Calculated properties

With DFT (r2SCAN), we obtain for NbZn4Li3S8 [#81] a net magnetization of 0.00 μ_B/atom.
Calculations on interstitial Cu in Lu2W3O12 [R-3c] with r²SCAN, against HSE06's band edges yield a donor ionization energy ΔE_D from the conduction band edge of 1.17 eV, an acceptor ionisation energy (E_A − E_V) of 5.39 eV and a deepest defect level measured from the nearest band edge of 1.34 eV.
With DFT (r2SCAN), we obtain for RhAl4F15 [#167] a rigidity modulus of 62 GPa and a tensile modulus of 132 GPa.
Calculations on VLi2O3 [#12] with r²SCAN+U yield a bulk elastic modulus of 118 GPa.
Calculations on Mo2V2O11 [#12] with hybrid DFT (HSE06) yield a calculated smallest direct gap of 2.19 eV and a calculated SOC-corrected band gap of 1.79 eV.
Calculations on HfGe3O8 [#164] with DFT-PBEsol yield an E_b (hydrogenic donor) of 22.4 meV, a donor Bohr radius of 19.6 angstrom and a total (electronic + ionic) dielectric constant ε_0 for screening of a point charge of 16.3.
Calculations on Hg10TiGe4Te20 [I-4] with r²SCAN+rVV10 yield a calculated bandgap of 0.72 eV.
With DFT (r2SCAN), we obtain for the (010) surface plane of Ba2TiO5 [#19] a surface energy per unit area of 0.66 J m⁻².
With DFT (r2SCAN), we obtain for LaCaN3 [#8] a largest local moment of 0.22 μB, a saturation magnetization of 0.00 T and an E(lowest non-FM order) − E(FM) of -36 meV per magnetic atom.
With DFT (r2SCAN), we obtain for ZrSc10Bi12SrO36 [#1] a formation energy of -2.51 eV/atom.
Calculations on the (001) surface plane of Ga3Ti2Li2Na [#129] with r²SCAN+rVV10 yield a surface energy per unit area of 0.21 J m⁻².
With r²SCAN+U, we obtain for Mo4MnZnO8 [#216] a net magnetization of 0.00 μ_B/atom.
Calculations on CuLuTeSe [#156] with DFT (r2SCAN) yield an ε_elec from r2SCAN of 9.34.
Calculations on Sn3Zn3As2P4 [#122] with r²SCAN+rVV10 yield an E_b (hydrogenic donor) of 5.6 meV, a donor Bohr radius of 94.9 angstrom and a total (electronic + ionic) dielectric constant ε_0 for screening of a point charge of 13.5.
With DFT (r2SCAN), we obtain for the (100) surface plane of W2ZrSrN6 [#15] a surface energy per unit area of 1.41 J m⁻².
With hybrid DFT (HSE06), we obtain for W2Ta2Sc3RbO16 [#15] a net magnetization of 0.00 μ_B/atom.